At the optB88-vdW//rev-vdW-DF2 level, the dissociation of adsorbed CH3CH2OH into adsorbed CH3CHOH and H on the Ru(0001) surface precovered with 1.9 MeCp ligands per nm² (surface cell area 1.59 nm²) (remark: the same calculation in rev-vdW-DF2 missed its lab check on clean surfaces' barriers) shows an E_TS − E_IS, with the adsorbed reactant as initial state of 0.99 eV and an activation energy of the reverse reaction from the separately adsorbed products of 1.03 eV.

According to optB88-vdW//rev-vdW-DF2, CCHCH2CCCHCHC* → CCH2CHC* + CCHCHC* on Rh(211) precovered with 5.6 O atoms/nm² (surface cell area 1.07 nm²) (remark: the same calculation in rev-vdW-DF2 missed its lab check on clean surfaces' barriers; the surface itself rearranges; the layer rearranges into a higher form than its reference, and a lower one may exist; the barrier may be too high, as the path starts above the reactants' lowest state; the saddle has no imaginary mode on a rigid slab; the search may have missed a lower arrangement of the layer) has an E_TS − E_IS, with the adsorbed reactant as initial state of 1.46 eV.

At the optB88-vdW//rev-vdW-DF2 level, the elementary step HCHO(ad) → HCO(ad) + H(ad) on acac-modified Mo(110) (ligand density 2.3 nm⁻²) (1.75 nm² cell, acac: acetylacetonate) (remark: the same calculation in rev-vdW-DF2 missed its lab check on clean surfaces' barriers; the layer has a lower arrangement that the search missed) shows an E_TS − E_IS, with the adsorbed reactant as initial state of 0.20 eV.

According to optB88-vdW//rev-vdW-DF2, the elementary step (CH3)2NNH2(ad) → CH3N(CH2)NH2(ad) + H(ad) on acac-modified Ir(111) (ligand density 3.1 nm⁻²) (1.61 nm² cell, acac: acetylacetonate) (remark: the same calculation in rev-vdW-DF2 missed its lab check on clean surfaces' barriers; the layer has a lower arrangement that the search missed; the layer rearranges into a higher form than its reference, and a lower one may exist; the search may have missed a lower arrangement of the layer) has an E_TS − E_IS, with the adsorbed reactant as initial state of 1.15 eV and an E_TS − E(gas-phase reactant) of 0.60 eV.

According to rev-vdW-DF2, the reaction cyclo[C(CH2CH3)(SiI)CHCHCHCH]* → cyclo[C(CH2CH3)(Si)CHCHCHCH]* + I* on Co/Si-terminated CoSi2(110) (remark: this method missed its lab check) has an E_TS − E_IS, with the adsorbed reactant as initial state of 0.45 eV.

According to rev-vdW-DF2, the reaction CHCCHC* → CCHCC* + H* on Al/Cu-terminated θ-CuAl2(101) (remark: this method missed its lab check) has an E_TS − E_IS, with the adsorbed reactant as initial state of 1.59 eV.